InGaZnO4 (amorphous, low density, 5.53 g/cm³), Zn atom (bonded to 4 O; 3.66 Å from the defect) at interstitial H (charge -1; as H on metal; nearest metals In at 1.9 Å, In at 2.3 Å, Ga at 3.2 Å, In at 3.2 Å and In at 3.3 Å)
functional: DFT-r2SCAN
remark: not checked against measurements; a learned potential made the glass; usually not the lowest form at this charge; without the cell's charged background, about 0.2 eV higher per unit of positive charge; with the core hole its sign may differ
initial-state contribution to the Zn 1s binding energy shift from the average over Zn atoms in the defect-free film: -0.47 eV
Zn 1s BE shift (initial state only, same atom, defective minus pristine): -0.13 eV

sigma-3 [1-10] tilt boundary joining the (774) plane of one bcc Nb grain to the (558) plane of the other
functional: r²SCAN + Landauer transport
remark: this method missed its lab check; may depend on the cell's size; may not be converged
RA: 0.706 fΩ m²
⟨R⟩ for electrons impinging from the (774) grain: 56.8 %
⟨R⟩ for electrons impinging from the (558) grain: 57.1 %
Landauer–Büttiker conductance per unit area: 0.8067 ×10¹⁵ S/m²

bare Rh(111), reaction ZnEt2 → ZnEt* + Et* (dissociative adsorption), 0.99 nm² cell
functional: r²SCAN+rVV10
remark: not checked against measurements; r2SCAN+rVV10's magnetism here may be an artefact
energy of the product relative to the separated reactants: -2.52 eV
E_rxn at the most stable site found (product vs. separated reactants): -2.62 eV

wurtzite Zn0.67Mg0.33O with Y on 8.33% of the cation sites and compensating vacancies on 4.17% of the cation sites, stress-free, one quasi-random Zn26Mg16Y4O48 cell, single domain
functional: DFT-HSE06
remark: not checked against measurements
elastic modulus C11: 186 GPa
elastic modulus C12: 102 GPa
elastic modulus C13: 94 GPa
elastic modulus C33: 164 GPa
elastic modulus C44: 44 GPa

Si0.5Ge0.5(100) with OH and H coadsorbed at the Si and Ge sites, respectively, of every dimer, on alternate sides of the row, surface Ge atom (bonded to H and 3 Si; 1.6 Å below the surface's top heavy atom)
functional: r²SCAN ΔSCF on r²SCAN+rVV10 geometries
remark: one random arrangement of the alloy; a 3p hole stands in for the 3d one
Ge 3d5/2 core ionization energy (vacuum-level reference, calibrated using one measured peak): 33.52 eV
ΔE_B(Ge 3d5/2) relative to the substrate line: 0.21 eV
initial-state contribution to the Ge 3d5/2 core-level shift relative to the substrate peak: -0.02 eV
Ge 3d5/2 core-level shift from the substrate line (final-state part only): 0.23 eV

single gas-phase pair of neutral K and Zr atoms, lowest electronic state found, relative to the separated-atom limit
functional: scalar-relativistic r²SCAN
remark: not checked against measurements; r2SCAN's free Zr atom has a configuration that isn't the lowest in CCSD(T)
interaction energy ΔE_int at 1.6 Å: 13.79 eV
interaction energy ΔE_int at 1.8 Å: 6.373 eV
interaction energy ΔE_int at 2 Å: 2.902 eV
interaction energy ΔE_int at 2.2 Å: 1.305 eV
interaction energy ΔE_int at 2.4 Å: 0.511 eV
interaction energy ΔE_int at 2.6 Å: 0.040 eV

BH2(ads) → BH(ads) + H(ads) on the Ir(111) surface
functional: harmonic transition-state theory on optB88-vdW//rev-vdW-DF2
remark: the same calculation in rev-vdW-DF2 missed its lab check on barriers
200 °C forward rate constant, log10(k/s⁻¹): 13.0
300 °C forward rate constant, log10(k/s⁻¹): 13.1
400 °C forward rate constant, log10(k/s⁻¹): 13.1
log10(k_rev/s⁻¹) at 300 °C, per site at unit coverages: 8.2

α-cristobalite SiO2(101) with 4.9 F atoms per nm², ligand transfer F* + NbCl5 → Cl* + NbFCl4, which hands Cl to a top Si atom (originally bonded to 3 O and 1 F), surface area of 1.63 nm² per cell
functional: ωB97M-V//r²SCAN+rVV10
remark: not checked against measurements
ΔE_ads before reaction (negative if bound): -0.50 eV
energy of the separated products relative to the separated reactants: 0.22 eV
ΔE_rxn (separated reactants → adsorbed products, before desorption): -0.24 eV
desorption energy of the volatile product: 0.46 eV